Calculated properties

r²SCAN+rVV10 gives a surface Co atom (bonded to 7 Si, and to 2 C of the adsorbate; 0.2 Å below the adsorbate-free surface's top heavy atom) beside intact adsorbed hexafluoroacetylacetone (enol) on bare CoSi2(111) slab whose topmost trilayer is Si–Co–Si (areal coverage of 0.91 per square nanometer) a shortest Co–Si bond of 2.24 Å, a longest Co–Si bond length of 2.58 Å, a shortest Co–C bond length to the adsorbate of 2.07 Å and a d_max(Co–C_ads) of 2.12 Å.